Calculated properties

compound	space group	method	formation energy [eV per atom]
InSn<sub>2</sub>I<sub>4</sub>Cl	I4/mcm	r2SCAN	-0.6
BaMnSn	P4/nmm	r²SCAN+rVV10	-0.5